First-principles data

MACE-MPA-0 (machine-learned potential) gives MgCd₃Zn₃O₇ (space group Cm) (-0.8% axial strain in the [001] direction) an energy relative to the unstrained cell of 0.355 meV/atom and a uniaxial stress, positive in tension of -0.999 GPa. PBEsol predicts that LiBiF₆ (space group R-3) has a formation energy of -2.18 eV/atom. HSE03 predicts that Cd₄As₂Se (space group P-6m2) has a calculated band gap of 0.00 eV. PET-OMAD-S (machine-learned potential) predicts that AgLiS (space group Cmcm) (-2% (010) biaxial strain) has a volume of 17.3 Å³/atom.